Q: What does r²SCAN give for tetragonal NaBrCl4 (P4/mbm) (remark: without LO-TO splitting)?
A: The highest Γ-point phonon frequency is 294 cm^-1.

Task: estimate the a learned potential, harmonic, on a structure that the potential relaxed and DFT didn't result for hexagonal HoGa2 (P6/mmm) (element: Ga).
Answer: frequency of the softest zone-centre optic mode with a machine-learning interatomic potential (negative when imaginary) -12 cm^-1, highest zone-centre mode wavenumber from an ML force field neglecting LO/TO splitting 270 cm^-1, lowest phonon frequency at cell-doubling wavevectors from a machine-learning potential (negative if imaginary) 28 cm^-1, most negative phonon frequency (MLIP, 0 if no imaginary modes) -46 cm^-1 and upper limit of the phonon spectrum predicted by an ML potential 274 cm^-1